Simulation summary

Calculations on rhombohedral Sc4Co3 (R-3m) with r²SCAN yield a bulk modulus of 78 GPa.
With r²SCAN shifted to the HSE06 gap, we obtain for Li4Mo5O17 (P-1) a refractive index at long wavelengths of 2.14, an electronic permittivity of 4.56, a refractive index at 589 nm of 2.20, a birefringence at long wavelengths of 0.178, a birefringence at 589 nm of 0.195 and a Abbe number of 23.
With r²SCAN, we obtain for trigonal Nb3Mn8Ga (P3m1) a formation energy of 0.0 eV/atom.
Calculations on triclinic C9H7I2Mo (P-1) with r²SCAN+rVV10 yield a mean Bader basin volume (Mo) of 14.8 Å³, a mean Bader basin volume (C) of 10.3 Å³, a mean Bader basin volume (H) of 6.9 Å³ and a mean Bader basin volume (I) of 44.6 Å³.
With r²SCAN+rVV10, we obtain for GaTiSe3 (Pnma) a bulk modulus of 34 GPa.
With r²SCAN+U, we obtain for Mn4OF6 (P63mc) a mean Bader basin volume (Mn) of 10.2 Å³, a mean Bader basin volume (O) of 11.2 Å³ and a mean Bader basin volume (F) of 12.7 Å³.
With r²SCAN+rVV10, we obtain for Cs2AgAmBr6 (Fm-3m) an electron effective mass of 7.20 m_e.
With r²SCAN, we obtain for MnFe2SnC (C2/m) a shear modulus of 77.2 GPa, a Young's modulus of 193 GPa, a Poisson ratio of 0.25, a density of 7.82 g/cm³, a hydrostatic bulk modulus of 129 GPa and a universal anisotropy index of 0.21.